crystal, symmetry, functional, enthalpy of formation [eV atom⁻¹]
Ga3PAsSb, P3m1, SevenNet-l3i5 (machine-learned potential), -0.26